Calculated properties

| crystal | system | method | remark | initial-state O 1s core-level binding energy shift relative to the O average in the defect-free film [eV] | defect-induced initial-state shift in the O 1s binding energy of the same atom [eV] |
|---|---|---|---|---|---|
| low-density a-InGaZnO₄ model with ρ = 5.24 g·cm⁻³ | O atom (bonded to 1 Ga and 3 Zn; 3.21 Å from the defect) at interstitial H (charge +1; as a hydroxyl; nearest metals Zn at 2.4 Å, In at 2.6 Å, Zn at 2.6 Å, Zn at 2.8 Å and In at 2.9 Å) | r2SCAN meta-GGA | not checked against measurements; a learned potential made the glass; without the cell's charged background, about 0.2 eV higher per unit of positive charge; with the core hole its sign may differ | 0.75 | 0.15 |